[LAK on r2SCAN geometries] low-density a-InGaZnO₄ model with ρ = 4.75 g·cm⁻³, In atom (with a share of the trapped electrons; neighbours O at 2.17 and 2.26 Å; nearest metal Zn at 3.33 Å; 3.12 Å from the defect) at interstitial H (charge -1; as a hydroxyl; nearest metals Ga at 2.5 Å, Zn at 2.7 Å, In at 2.8 Å, In at 3.1 Å and In at 3.1 Å) (remark: such values missed their lab check, which had only other elements; a learned potential made the glass; metals trap two of the electrons, and in HSE06 such forms are almost never as stable as charge +1; includes a lasting rearrangement of the glass; the sign means little, as η is near 1): quadrupole coupling C_Q of ¹¹⁵In = -316 MHz, field-gradient asymmetry η = 0.96